hexagonal YGaAl in P-6m2 was studied in DFT (r2SCAN), where its density equals 4.80 g/cm³, its energy above competing phases equals 19 meV/atom, its cohesive energy equals 4.17 eV/atom and its states at Fermi level equals 0.40 per eV per atom.